Computed values

F diffusing along the Ir(111)/TiN(111) CSL interface (Ti termination) (periodic interface cell with 16:13 surface cells, 13.9° between the lattices, TiN strain 0.8% × 0.8%) was studied in RPBE (remark: the same calculation in r2SCAN missed its lab check; an idealized interface; metastable, as the host can rebuild around the defect), where its E_seg relative to the most stable bulk Ir site (negative = bound) equals -2.69 eV.

F in fcc Ir (at the Σ7 (321)[-111] STGB) (solute concentration per unit boundary area: 1.21 nm⁻²) was studied in RPBE (remark: the same calculation in r2SCAN missed its lab check), where its segregation energy at the most favorable segregation site, referenced to the lowest-energy bulk Ir site (negative means segregation is favorable) equals -1.54 eV.